Computed values

According to rev-vdW-DF2, the band of the bend of OH bonded to Si (mixed with the motion of the slab's own bonds; Si-O stretch of OH bonded to Si; the 2nd highest in wavenumber of 3 such; one mode per cell) at the reacting site before the step O-H* + SiMe3(OEt) → O-SiMe2(OEt)* + CH4 on amorphous SiO2 with 4.1 OH per nm² (1.5 nm² cell) (remark: not checked against measurements; one small patch, and a learned potential made the glass; less sure, as it couples to atoms that were held) has an IR intensity per cell with the field normal to the surface of 62 km/mol.
According to rev-vdW-DF2, the band of the O-C stretch of CH bonded to two C and O (mixed with the C-C stretch of CH3 bonded to C; one mode per cell) at the reacting site before the step O-AlMe(OiPr)* + H2O → O-Al(OH)(OiPr)* + CH4 (earlier: AlMe2(OiPr) monomer binds at O-H and loses Me as CH4) on a-InGaZnO<sub>4</sub> surface at a coverage of 6.9 OH/nm² (1.2 nm² surface cell) (remark: not checked against measurements; one small patch, and a learned potential made the glass) has an IR intensity per cell with the field normal to the surface of 17 km/mol.
At the PBEsol level, the band of the O-H stretch of OH bonded to Si (one mode per cell) at the reacting site after the step H2O(g) → OH* + H* (at the two atoms of one dimer (bare Si and bare Ge)) on pristine Si(001)(2×1) (2.4 nm² surface cell) (remark: not checked against measurements; the product may have lower forms) shows an IR intensity per cell with the field normal to the surface of 12 km/mol.
According to r2SCAN+rVV10, the band of the antisymmetric Mo-O stretch of O bonded to Mo and Ti (one mode per cell) at the reacting site after the step MoO2Cl* → MoO2* + Cl* (earlier: MoO2Cl2 dissociates at its bond to Cl) on anatase TiO<sub>2</sub>(101), bare (1.2 nm² surface cell) (remark: not checked against measurements; the product may have lower forms) has an IR intensity per cell with the field normal to the surface of 1.4 km/mol.